First-principles data

Q: What does r2SCAN give for SrPdVO₅ (strontium palladium vanadium oxide) in P1̄, No. 2?
A: The average frequency weighted by the Sr partial VDOS is 131 1/cm, the average frequency weighted by the Pd partial VDOS is 200 1/cm, the average frequency weighted by the V partial VDOS is 415 1/cm and the average frequency weighted by the O partial VDOS is 422 1/cm.

Task: estimate the r2SCAN+rVV10 result for KCuS (potassium copper sulfide) in Pnma, No. 62.
Answer: average frequency weighted by the K partial VDOS 112 1/cm, average frequency weighted by the Cu partial VDOS 138 1/cm and average frequency weighted by the S partial VDOS 240 1/cm

Q: What does r2SCAN+U give for Ag₂CrF₆ (silver chromium fluoride) in P1̄, No. 2?
A: The centroid of the phonon DOS is 237 1/cm, the Debye temperature θD from the average phonon frequency is 455 K, the largest phonon band gap is 54 1/cm, the ZPVE is 44.1 meV atom⁻¹ and the constant-volume specific heat capacity at 298 K is 0.511 J/g·K.

Task: estimate the r2SCAN+rVV10 result for tetragonal bismuth(III) oxyiodide.
Answer: average frequency weighted by the Bi partial VDOS 91 1/cm, average frequency weighted by the O partial VDOS 352 1/cm and average frequency weighted by the I partial VDOS 79 1/cm

Task: estimate the r2SCAN result for silver indium disulfide in R3̄m, No. 166.
Answer: average frequency weighted by the Ag partial VDOS 64 1/cm, average frequency weighted by the In partial VDOS 116 1/cm and average frequency weighted by the S partial VDOS 205 1/cm

Task: estimate the r2SCAN result for 3R-LaCuO₂.
Answer: average frequency weighted by the La partial VDOS 129 1/cm, average frequency weighted by the Cu partial VDOS 163 1/cm and average frequency weighted by the O partial VDOS 391 1/cm

Q: What does r2SCAN+rVV10 give for germanium monophosphide in R3̄m, No. 166?
A: The centroid of the phonon DOS is 241 1/cm, the Debye temperature θD from the average phonon frequency is 463 K, the largest phonon band gap is 75 1/cm, the ZPVE is 44.9 meV atom⁻¹ and the constant-volume specific heat capacity at 298 K is 0.421 J/g·K.

Q: What does r2SCAN give for laurite (ruthenium(IV) sulfide)?
A: The average frequency weighted by the Ru partial VDOS is 221 1/cm and the average frequency weighted by the S partial VDOS is 348 1/cm.